First-principles data

| formula | symmetry | theory | remark | net spin moment [μB per atom] |
|---|---|---|---|---|
| MoSi2-type Au2Al | I4/mmm | r2SCAN+rVV10 | - | 0.00 |
| LaO₆ScTe | P3̄1c | r²SCAN | - | 0.00 |
| Ta4SiTe4 | Pbam | r2SCAN+rVV10 | - | 0.00 |
| TaW₄ | I4/m | r²SCAN | - | 0.00 |
| Mn₂S₄Zn | I4₁/amd | HSE | the magnetic order is undecided | 0.00 |
| BaNbO₆PrSr | P1̄ | HSEsol | 4f moments left out | 0.00 |
| Al₃BTa₅ | P6₃/mcm | r²SCAN | - | 0.00 |
| Pd4SnAs | P21/m | r²SCAN | - | 0.00 |